DFT results

alpha-Al2O3 in R-3c, interstitial Al, charge +1, atom: O with 5 Al at 1.93 to 2.20 Å, 1.9 Å from the defect
functional: PBEsol ΔSCF on r2SCAN geometries
remark: such values missed their lab check
O 1s core-level shift relative to the perfect crystal: 0.81 eV

reduced-density amorphous InGaZnO₄ (ρ = 5.24 g cm⁻³), O atom (of a hydroxyl; neighbours Zn at 1.97 Å (which has 4 O), In at 2.16 Å (3 O), In at 2.55 Å (6 O); H at 0.968 Å; 0.97 Å from the defect) at interstitial H (charge -1; as a hydroxyl; nearest metals Zn at 2.4 Å, In at 2.6 Å, In at 3.0 Å, Ga at 3.2 Å and Ga at 3.2 Å)
functional: LAK ΔSCF on r2SCAN geometries
remark: a learned potential made the glass; metals trap two of the electrons, and in HSE06 such forms are almost never as stable as charge +1; includes a lasting rearrangement of the glass; without the cell's charged background, about 0.2 eV higher per unit of positive charge
ΔE_B(O 1s) with respect to the pristine-film O average: 1.62 eV